DFT results

Within DFT-PBEsol, Ta GB diffusion in bcc Mo (along the Σ3(112)[1-10] STGB) (remark: the same calculation in r2SCAN missed its lab check) is found to have an energy of substitutional Ta above the most favourable Ta configuration there of 0.00 eV and a substitutional tantalum–molybdenum vacancy pair energy relative to the most stable tantalum state there of 2.62 eV.
diffusion of Ta along the Rh(111)–α-Al2O3(0001) coincidence boundary, Al2O3 being Al-terminated (surface cell ratio 3:1, misorientation 30°, ε1 = -2.2% and ε2 = -2.2% in Al2O3) was studied in DFT-PBEsol (remark: the same calculation in r2SCAN missed its lab check; an idealized interface; the cell's two interfaces act on each other across the thin layer), where its energy of substitutional Ta above the most favourable Ta configuration there equals 0.00 eV.